c-In2O3, Hg substitutional on In, in its lowest form at each charge; HSE06 (remark: not checked against measurements); relaxation volume at charge -1, Fermi level at the top of the valence band: 7.0 Å3; relaxation volume (charge state -1, electron reservoir at the CBM): 1.0 Å3; minimum dE_f/dε over defect orientations for biaxial tensile strain in the (001) plane, q = -1, E_F at the VBM: -82 meV/%; (dE_f/dε_∥)_max over orientations, (001) biaxial strain, tension positive, q = -1, E_F = E_VBM: -67 meV/%; strain sensitivity of the defect formation energy under [110] uniaxial tensile stress, signed minimum over orientations (q = -1, Fermi level at VBM): -33 meV/%; formation energy change per unit tensile strain under [110] uniaxial stress, highest value over orientations, q = -1, E_F at the valence band maximum: -12 meV/%
bilayer of α-In2Se3-type Ga2Se3 (fourfold side down) on α-In2Se3-type Ga2Se3 (fourfold side up) in AcBbA BaAcB stacking, sites lettered from the bottom, anions in capitals; optB86b-vdW (remark: not checked against measurements); interlayer shear mode frequency in the rigid-layer approximation: 11.4 cm-1; out-of-plane rigid-layer mode frequency: 22.9 cm-1